First-principles data

Calculations on a stack of MoSe2, WSe2 and WSe2 (bottom to top) in AbA BcB CaC stacking (sites lettered from the bottom, anions in capitals, strained to a common lattice) with HSE06 on r²SCAN+rVV10 geometries (remark: not checked against measurements) yield a wavefunction weight on layer 2 from the bottom at the conduction band edge Ec of 0.00 % and a wavefunction weight on layer 3 from the bottom at the conduction band edge Ec of 0.00 %.